Computed values

According to GFN1-xTB (tight binding), GaAl3AsP2Bi (Cm) has a shear modulus (Hill average) of 23.48 GPa, a Young's modulus (Hill average) of 61.64 GPa, a highest zone-centre vibration of the computed cell of 338.1 cm⁻¹, an energy of mixing from GaAl3P3Bi and GaAl3As3Bi in the R3m structure of -10.37 meV/atom, a Poisson's ratio (Hill average) of 0.313 and a longitudinal speed of sound in a polycrystal of 4.583 km/s.

At the DFT (r2SCAN) level, vanadium substituting for Ta (15-fold site) in Ta4Cr3 intermetallic (#65) (1/16 substitution) shows a lattice constant a of 4.850 Å, a lattice constant b of 8.398 Å, a lattice constant c of 5.229 Å, a mean distance from the doped site to its 15 nearest neighbours of 2.963 Å and a change in volume per atom of -0.827 %.

According to hybrid DFT (HSE06), In substituting for B in RbBC4N4 (#88) (1/4 substitution) has a calculated widest gap near the Fermi level of 7.741 eV and a calculated gap between filled and empty levels of 7.741 eV.

According to optB88-vdW, a (10-11)-oriented surface of Ti2Pt3Zn2 intermetallic (#166) (film 11.2 angstroms in thickness) (remark: doubtful: it includes the strain energy of another functional's geometry) has a surface energy of 1.90 J/m2.

At the DFT (r2SCAN) level, a neutral missing N atom (site 4 of 4) in Ga2AlN2As (#6) (24-atom supercell, referenced to the pure elements) shows a defect formation energy of 3.14 eV.

At the hybrid DFT (HSE06) level, Ca3Zn intermetallic (#63) shows a density of states within about 0.4 eV of the Fermi level of 0.818 states/eV per atom.

At the PET-MAD-S 1.6 (machine-learned potential) level, Cd6ZnHg3Se2Te8 (#6) shows an energy of formation of -0.50 eV/atom.

At the HSEsol level, a (110)-oriented surface of rock-salt AmP (film 10.0 angstroms in thickness) (remark: doubtful: it includes the strain energy of another functional's geometry) shows a surface energy of 0.93 J/m2.

According to PET-MAD-S 1.6 (machine-learned potential), a (0001)-oriented surface of Ag2ZrCl6 (silver zirconium chloride) (#148) (film 17.5 angstroms in thickness) has a surface energy of 0.03 J/m2.

At the DFT (r2SCAN) level, a (010)-oriented surface of Sc2S2Te (#71) (film 10.1 angstroms in thickness) shows a surface energy of 0.40 J/m2.

According to TASK, Zn substituting for B (site 2 of 5) in Al2B5N7 (#160) (5% Zn doping) has a net spin moment of the cell of 1.017 μB and a largest spin moment on one atom of 0.219 μB.

At the hybrid DFT (HSE06) level, Cd substituting for Zn in Ag2ZnSiO4 (#7) (1/4 substitution) shows a substitution energy of 1.12 eV.

At the DFT (r2SCAN) level, Ba3Al2Sn3 intermetallic (#11) shows a lattice constant a of 4.868 Å, a lattice constant b of 16.43 Å and a lattice constant c of 7.053 Å.

At the r²SCAN+rVV10 level, a (001)-oriented surface of Co8Al intermetallic (#139) (film 7.0 angstroms in thickness) shows a work function of 4.45 eV.

At the hybrid DFT (HSE06) level, Ca4TeSF4 (#65) shows an energy of formation of -3.17 eV/atom.

According to mTASK, Ge substituting for O in B1 CaO (1/27 substitution) has a net spin moment of the cell of 2 μB and a largest spin moment on one atom of 0.803 μB.

According to DFT (r2SCAN), a neutral missing Rh atom (next to 4 Mg, 6 Rh and 4 Ti) in MgTi2Rh3 intermetallic (#123) (24-atom supercell, referenced to the pure elements) has a defect formation energy of 2.42 eV.

According to DFT (r2SCAN), the neutral Li interstitial in Y6ScGaN8 (yttrium scandium gallium nitride) (#166) (48-atom supercell) has a largest shift of a host atom of 0.278 Å.

At the hybrid DFT (HSE06) level, a neutral P-on-Cu antisite defect in LiYbCu2P2 (lithium ytterbium copper phosphide) (#164) (24-atom supercell, referenced to the pure elements) (remark: doubtful: it includes the strain energy of another functional's geometry) shows a defect formation energy of 1.74 eV.

According to DFT-PBEsol, a neutral P-on-As antisite defect in Ga2Al2P3As (#35) (32-atom supercell, referenced to the pure elements) has a defect formation energy of -0.27 eV.

At the PET-OMat-S (machine-learned potential) level, Au9CuAg2 intermetallic (#65) shows a volume of 17.4 Å³/atom.

According to MS0, a sheet of SnZnS2 (tin zinc sulfide) (#186) (1 layer thick) (remark: doubtful) has an electron affinity of 3.21 eV.

According to hybrid DFT (HSE06), a (110)-oriented surface of Zr2TaFe intermetallic (#99) (film 8.8 angstroms in thickness) (remark: doubtful: it includes the strain energy of another functional's geometry) has a surface energy of 1.76 J/m2.

According to DFT-PBEsol, the neutral Mg self-interstitial in Mg2La3Ga9 intermetallic (#12) (28-atom supercell, referenced to the pure elements) has a defect formation energy of 0.70 eV.